{"formula": "tetragonal Ba₂AuInO₄", "sg": "P4/mmm", "xc": "HSE03", "optical absorption threshold at 10 per micron [eV]": 4.400, "reflectance at 589 nm [%]": 12.99, "real part of the complex refractive index at 589 nm": 2.127, "Im(ñ) at 589 nm": 0.000, "real part of the complex refractive index at 193 nm": 2.193, "Im(ñ) at 193 nm": 0.843}
{"formula": "cubic KRbHgTe", "sg": "F-43m", "xc": "DFT (r2SCAN)", "optical absorption threshold at 10 per micron [eV]": 2.497, "reflectance at 589 nm [%]": 25.67, "real part of the complex refractive index at 589 nm": 3.054, "Im(ñ) at 589 nm": 0.001, "real part of the complex refractive index at 193 nm": 1.883, "Im(ñ) at 193 nm": 1.399}
{"formula": "cubic Rb₂CsIrO₆", "sg": "Fm-3m", "xc": "hybrid DFT (HSE06)", "optical absorption threshold at 10 per micron [eV]": 2.409, "reflectance at 589 nm [%]": 24.13, "real part of the complex refractive index at 589 nm": 2.929, "Im(ñ) at 589 nm": 0.068, "real part of the complex refractive index at 193 nm": 1.729, "Im(ñ) at 193 nm": 0.001}
{"formula": "rhombohedral LiRhSe₂", "sg": "R-3m", "xc": "HSEsol", "optical absorption threshold at 10 per micron [eV]": 1.979, "reflectance at 589 nm [%]": 44.42, "real part of the complex refractive index at 589 nm": 4.808, "Im(ñ) at 589 nm": 0.934, "real part of the complex refractive index at 193 nm": 2.126, "Im(ñ) at 193 nm": 0.944}
{"formula": "tetragonal MgSn₂S₂Se", "sg": "I4/mmm", "case": "in the MgPb₂S₂Se lattice", "xc": "DFT-PBEsol", "optical absorption threshold at 10 per micron [eV]": 1.445, "reflectance at 589 nm [%]": 47.90, "real part of the complex refractive index at 589 nm": 4.776, "Im(ñ) at 589 nm": 1.817, "real part of the complex refractive index at 193 nm": 1.478, "Im(ñ) at 193 nm": 1.995}
{"formula": "tetragonal Sr₂HfS₄", "sg": "I4/mmm", "xc": "HLE16", "optical absorption threshold at 10 per micron [eV]": 2.362, "reflectance at 589 nm [%]": 24.91, "real part of the complex refractive index at 589 nm": 2.982, "Im(ñ) at 589 nm": 0.168, "real part of the complex refractive index at 193 nm": 2.277, "Im(ñ) at 193 nm": 1.571}